Calculated properties

## WMnPb$_2$O$_6$ in C2/m, #12, parallel spin alignment
DFT-r2SCAN results
magnetic moment: 0.50 μB per atom

## Al$_2$Fe$_2$Y in I4/mmm, #139, FM state
DFT-HSE06 results
remark: doubtful: the cell isn't fully relaxed
magnetic moment: 1.00 μB per atom